Computed values

crystal	case	method	remark	quadrupole coupling C_Q of ¹¹⁵In [MHz]
amorphous InGaZnO4 of low density (5.53 g/cm³)	In atom (bonded to 4 O; to 5 O without the defect; 3.86 Å from the defect) at interstitial H (charge -1; as H on metal; nearest metals Ga at 1.6 Å, Zn at 1.7 Å, Ga at 3.1 Å, Ga at 3.1 Å and Ga at 3.1 Å)	LAK on r²SCAN geometries	such values missed their lab check, which had only other elements; a learned potential made the glass; usually not the lowest form at this charge	262